DFT results

Task: estimate the HSE06@PBE result for ordered In0.5Ga0.25Al0.25As (Fmm2, No. 42).
Answer: calculated energy gap 0.8 eV

Task: estimate the PBE+D3(BJ) result for ordered W0.5Mo0.5SeTe (P3m1, No. 156) (-1.5% biaxial strain in the (0001) plane, other dimensions held) (remark: doubtful: the k-points may have missed a band edge, or a crossing of bands).
Answer: calculated energy gap 0.6 eV

Task: estimate the DFT (LDA) result for CSi3 (P3m1) (+5.4% shear strain between [0001] and [1-100]).
Answer: calculated energy gap 0.0 eV

Task: estimate the DFT-PBEsol result for Cu6InBi (Pmm2) (+2.4% biaxial strain in the (001) plane).
Answer: calculated energy gap 0.0 eV

Q: What does DFT-PBE give for ordered GaP0.75As0.25 (Amm2, No. 38)?
A: The calculated energy gap is 1.4 eV.
When GaP0.75As0.25 (alloy, F-43m) is measured, the band gap is 2.12 eV (300 K, indirect, single-crystal epitaxial film, optical measurement).

Task: estimate the GW (G₀W₀@PBE) result for ordered Sn0.25Si0.75C (P3m1, No. 156).
Answer: calculated energy gap 1.8 eV

Task: estimate the rSCAN result for a two-dimensional structure of BiSbSe2Te (+1.5% biaxial strain in its plane).
Answer: calculated energy gap 1.0 eV

Q: What does LDA (VWN) give for ZnLi6O4 (P4_2/nmc, No. 137) (+1% biaxial strain in the (001) plane)?
A: The calculated energy gap is 3.5 eV.